First-principles data

At the r2SCAN ΔSCF on r2SCAN+rVV10 geometries level, a surface Co atom (bonded to 9 Co, and to O of the adsorbate; 0.1 Å above the adsorbate-free surface's top heavy atom) beside intact adsorbed H2O2 on clean (0001) surface of cobalt (surface coverage 1.19 nm⁻²) (remark: at best metastable, as a reacted form is lower; about the mean of a spin-split line) shows a core-level Co 2p3/2 binding-energy shift (relative to the substrate's own line) of -0.08 eV, an initial-state part of the Co 2p3/2 shift (relative to the substrate's own line) of -0.17 eV and a final-state (screening) part of the Co 2p3/2 shift (relative to the substrate's own line) of 0.09 eV.